{"formula": "C8H12O4", "sg": "P-1", "xc": "r2SCAN+rVV10", "energy above the hull (EAH) [meV/atom]": 175, "E_coh per atom [eV per atom]": 4.62, "volumetric mass density [g/cm^3]": 1.52}
{"formula": "K3Re2OBr10", "sg": "I422", "xc": "r2SCAN+rVV10", "first-order pressure coefficient of the electronic gap [meV/GPa]": -21.4, "theoretical band gap volume deformation potential [eV]": 0.43, "theoretical a_V (lowest direct gap) [eV]": 0.18, "logarithmic volume derivative of the magnetic moment": 0.33, "incompressibility K [GPa]": 19.9}
{"formula": "BaSi", "sg": "Pnma", "xc": "DFT-r2SCAN", "interband ε_2 averaged over 800–2500 nm": 12}
{"formula": "Sr2MgPt4Al3", "sg": "P-4m2", "xc": "DFT-r2SCAN", "average net Bader charge per Sr atom [e]": 1.42, "average net Bader charge per Mg atom [e]": 1.54, "average net Bader charge per Pt atom [e]": -2.42, "average net Bader charge per Al atom [e]": 1.77}
{"formula": "Sc4WRu5", "sg": "P4/mmm", "case": "99Ru Mössbauer spectrum", "xc": "DFT-r2SCAN", "average isomer shift relative to Ru metal [mm/s]": -0.09}
{"formula": "WRh2Pt4", "sg": "C2/m", "xc": "DFT-r2SCAN", "remark": "metallic, and in good metals electrons carry most of the heat", "bulk-to-shear modulus ratio": 2.37, "longitudinal speed of sound [km/s]": 4.89, "transverse wave speed c_T [km/s]": 2.54, "average speed of sound [km/s]": 2.84, "θ_D [K]": 344, "minimum lattice contribution to the thermal conductivity [W/(m K)]": 0.92}
{"formula": "KPbIF2", "sg": "Cmcm", "xc": "DFT-HSE06", "theoretical minimum direct band gap [eV]": 4.37, "bandgap calculated with spin–orbit coupling (SOC) [eV]": 3.62, "theoretical minimum direct band gap with spin-orbit coupling [eV]": 3.67}
{"formula": "NaNpTiO6", "sg": "P-31c", "xc": "DFT-HSE06", "theoretical energy gap [eV]": 3.05}